First-principles data

[DLPNO-CCSD(T)/CBS//B3LYP-D4 plus ωB97M-V/SMD solvation] aqueous SiH3-Br + HF2⁻ reaction (Si-Br bond broken), 3 further explicit waters, etchant at 1 mol/L, associative path (remark: this method missed its lab check; rough, as its top isn't a saddle): Gibbs energy barrier at 25 °C (largest rise from the reactants or any minimum reached first) = 30.5 kJ/mol, log10 of the Eyring rate per bond in s⁻¹ (25 °C, 1 mol/L of etchant) = 7.5
[PBEsol] Σ3 (112)[1-10] symmetric tilt CSL boundary in CsCl-type RhAl with Rh substituted by Al, one antisite atom per 0.87 nm² (remark: not checked against measurements): segregation energy from a substitutional site in bulk RhAl (negative if bound) (most stable site) = -1.26 eV
[r²SCAN + Boltzmann transport with a constant mean free path] PtIn2 in Fm-3m, r2SCAN structure (remark: this method missed its lab check): apparent carrier density from the size of the mean Hall coefficient at 295 K = 9.66 ×10²² cm⁻³, Hall mobility at 295 K per nm of mean free path = 0.679 cm²/(V s)
[r²SCAN+rVV10//rev-vdW-DF2] fragmentation of adsorbed SiHOH into OH and SiH adspecies on Si-terminated Mo5Si3(110) (remark: not checked against measurements): reaction energy (each species adsorbed separately) = 0.03 eV
[r²SCAN-D4/SMD//B3LYP-D4] Zr(OH)2F–OZr(OH)3 + H3O⁺(aq) (Zr–O acid hydrolysis, ZrO2 cluster model), 3 further explicit waters, etchant at 1 mol/L, hydrolysis (remark: this method missed its lab check; the change with temperature is unreliable; the metal has fewer neighbors than in many solids, so may react far more easily than its film; the metal may hold too few waters; ωB97M-V's barriers on metals are below measured ones; forms with a further bridge, which can be much lower, were left out): log10 of the Eyring rate per bond in s⁻¹ (80 °C, 1 mol/L of etchant) = 4.6, log10 of the Eyring rate per bond in s⁻¹ (160 °C, 1 mol/L of etchant) = 5.9
[r²SCAN on r²SCAN+rVV10 geometries] bare NiSi (010) substrate (Pnma axes, b < a, c), surface Si atom (bonded to 4 Ni and Si, and to Al of the adsorbate; 0.1 Å above the adsorbate-free surface's top heavy atom; one of 2 alike) beside reacted AlMeCl2 (split into AlCl2 (on Ni and Si) and CH3 (on Si)), coverage 0.89 per nm² (remark: the thin slab distorts; the surface is metastable, as it has a lower form; other products may be lower): Bader charge of Si (ground state) = -0.21 e, Bader charge of Si (with the core hole, counting its charge) = -0.85 e
[ωB97M-V/C-PCM//B3LYP-D4] aqueous oxidation of the Ge-Ge bond of GeH(GeH3)(SiH3)-GeH3 (a cluster model of SiGe) by HO2⁻, 3 further explicit waters, etchant at 1 mol/L, one-step oxidation (remark: this method missed its lab check; the change with temperature is unreliable; probably too high, as this functional overestimates saddles with a long O-O bond; ωB97M-V's barriers for Ge and SiGe are far above those from measured etch rates): log10 of the Eyring rate per bond in s⁻¹ (80 °C, 1 mol/L of etchant) = -5.9
[PBEsol ΔSCF on r²SCAN+rVV10 geometries] am-Al2O3 with a surface OH concentration of 7.2 per nm², C atom (bonded to H and 2 C; one of 3 alike) of intact adsorbed pyridine, coverage 0.90 per nm² (remark: one small patch, and a learned potential made the glass; the surface is metastable, as it has a lower form): core-level C 1s binding energy (from the vacuum level of the adsorbate-free surface, calibrated to one measured line) = 291.03 eV